We ran DFT (r2SCAN) on polar orthorhombic ZrO2(110) (slab thickness = 7.3 Å) and found that its electron affinity (EA) is 1.92 eV. Measurements on ZrO2 (phase not stated) find an electron affinity of 2.5 eV.
We ran DFT (PBEsol) on a (100)-oriented slab of ScMnSi (roughly 8 angstroms thick, using the ordered phase's crystallographic axes) and found that its lattice parameter along the a axis is 3.745 angstrom, its length of lattice vector b is 6.629 angstrom, its average nearest-neighbour interatomic distance is 2.478 angstrom and its vertical distance between the top and bottom atoms is 5.525 angstrom.
We ran DFT (r2SCAN) on VAu3(100) (P4/nmm) (slab thickness = 6.2 Å) and found that its surface energy γ is 1.21 J/m2.
We ran TASK on Ti3Ag3S8 (R-3m) and found that its density of states N(E) averaged over approximately EF ± 0.4 eV is 0.284 states/eV per atom.